At the r2SCAN+rVV10 level, Th3P4-type U3Sb4 shows a D(EF) with spin-orbit interaction of 0.70 per eV per atom.

At the r2SCAN+rVV10 shifted to the HSE06 gap level, anti-Ruddlesden-Popper Sr4Sb2O [I4/mmm, no. 139] shows a theoretical absorption threshold measured from the band-gap energy of 0.16 eV, a direct absorption edge (α = 10 μm⁻¹) of 2.40 eV, a direct-transition absorption coefficient α(589 nm) of 4.9 per μm and an ideal solar cell efficiency for a 0.5 μm thick absorber with direct absorption only of 25.3 %.

At the r2SCAN+rVV10 level, monoclinic La5S6 [C2/m, no. 12] shows a density of states at the Fermi level of 0.47 per eV per atom.

According to r2SCAN meta-GGA, triclinic RuMo2S4 [P-1, no. 2] has an electron effective mass of 0.62 mₑ.

At the r2SCAN meta-GGA level, orthorhombic HoPdSn [Pnma, no. 62] shows a 5d-projected local density of states at the Fermi level per eV per holmium atom of 0.53, a 4d-projected local density of states at the Fermi level per eV per palladium atom of 0.20, a 5s-projected local density of states at the Fermi level per eV per tin atom of 0.021 and a 5p-projected local density of states at the Fermi level per eV per tin atom of 0.41.

At the r2SCAN+U level, triclinic Sr3FeNb2O9 [P-1, no. 2] shows an E_form of -3.07 eV per atom.

According to r2SCAN+rVV10, orthorhombic Au3InBi2 [Cmcm, no. 63] has a shear modulus of 20.0 GPa, a Young modulus of 55.8 GPa, a Poisson's coefficient ν of 0.40, a density of 12.9 g cm⁻³, a bulk modulus of 87.7 GPa and an A^U of 1.7.

At the r2SCAN+rVV10 level, Pd3P2S8 [P-3m1] shows an energy offset between the first and second valence bands of 0.00 eV.

At the r2SCAN meta-GGA level, tetragonal MoNiPt14 [P4/mmm, no. 123] shows a net spin moment of 0.00 μB per atom.

According to r2SCAN+rVV10, hexagonal La6NiSb2 [P-62m, no. 189] has a 5d-projected local density of states at the Fermi level per eV per lanthanum atom of 0.92, a 4f-projected local density of states at the Fermi level per eV per lanthanum atom of 0.092, a 3d-projected local density of states at the Fermi level per eV per nickel atom of 0.25, a 5s-projected local density of states at the Fermi level per eV per antimony atom of 0.016 and a 5p-projected local density of states at the Fermi level per eV per antimony atom of 0.13.

At the r2SCAN meta-GGA level, Tm4Ir7Ge6 [Im-3m] shows a density of states at the Fermi level of 0.29 per eV per atom.

At the r2SCAN+U level, Mg2HfVO6 [P1] shows a mean Mg Bader volume of 4.7 Å3, a mean Hf Bader volume of 10.0 Å3, a mean V Bader volume of 7.0 Å3 and a mean O Bader volume of 13.3 Å3.

At the r2SCAN+rVV10 level, rhombohedral RbPaAs2 [R-3m, no. 166] shows a theoretical direct band gap with SOC of 1.27 eV.

According to r2SCAN meta-GGA, tetragonal Sc5AuGa2 [I4/mcm, no. 140] has a shear modulus of 37.8 GPa, a Young modulus of 98.4 GPa, a Poisson's coefficient ν of 0.30, a density of 5.58 g cm⁻³, a bulk modulus of 82.6 GPa and an A^U of 0.29.

According to r2SCAN+rVV10 shifted to the HSE06 gap, triclinic C17H16Cl2N2 [P-1, no. 2] has a direct absorption edge (α = 1 μm⁻¹) of 4.06 eV, a theoretical absorption threshold measured from the band-gap energy of 0.07 eV, a direct absorption edge (α = 10 μm⁻¹) of 4.06 eV, a direct-transition absorption coefficient α(589 nm) of 0.00 per μm and an ideal solar cell efficiency for a 0.5 μm thick absorber with direct absorption only of 0.0 %.

According to r2SCAN meta-GGA, hexagonal CaFeAl9 [P63/mmc, no. 194] has a R(450 nm) of 67 %, a R(550 nm) of 63 %, a R(633 nm) of 63 % and a R(650 nm) of 63 %.

At the r2SCAN meta-GGA level, Sr2CaNpN4 [Fmm2] shows an electron effective mass mn* (density of states) of 9.8 mₑ, a NC (300 K) of 7.7e+20 per cm³, a CB1–CB2 separation within the CBM spin channel of 0.06 eV, a valence-band density-of-states effective mass of 29 mₑ, a 300 K effective density of valence-band states NV of 3.9e+21 per cm³ and a valence-band separation Ev1 − Ev2 within the VBM spin channel of 0.04 eV.

At the r2SCAN shifted to the HSE06 gap level, orthorhombic La2BiF11 [Ibam, no. 72] shows a long-wavelength index of refraction of 1.54, an ε∞ of 2.36, a refractive index at a wavelength of 589 nm of 1.56, a zero-frequency electronic birefringence Δn(0) of 0.069, a birefringence Δn at 589 nm of 0.072 and a reciprocal dispersive power of 31.

According to HSE06 hybrid DFT, monoclinic RbTaOCl4 [C2, no. 5] has a theoretical band gap of 4.23 eV.

According to r2SCAN+rVV10, rhombohedral Tl3Nd3NpS8 [R-3m, no. 166] has a nearest-neighbour bond length d(Np–S) of 2.71 Å, a nearest-neighbour bond length d(Nd–S) of 2.83 Å and a nearest-neighbour bond length d(Tl–S) of 3.23 Å.

At the r2SCAN+rVV10 shifted to the HSE06 gap level, orthorhombic Rb2AgVS4 [Fddd, no. 70] shows a long-wavelength index of refraction of 2.23, an ε∞ of 4.96, a refractive index at a wavelength of 589 nm of 2.46, a zero-frequency electronic birefringence Δn(0) of 0.152, a birefringence Δn at 589 nm of 0.186 and a direct absorption edge (α = 1 μm⁻¹) of 2.51 eV.

According to r2SCAN meta-GGA, triclinic Sr3MnN4 [P1, no. 1] has an E_form of -0.79 eV per atom.

According to r2SCAN+rVV10, monoclinic In2ZrSe3 [P21/m, no. 11] has an electron effective mass of 0.79 mₑ.

At the r2SCAN meta-GGA level, monoclinic NiFeSe4 [P21/c, no. 14] shows an energy above the convex hull of 20 meV per atom, an E_coh of 3.54 eV per atom and a density of 6.95 g cm⁻³.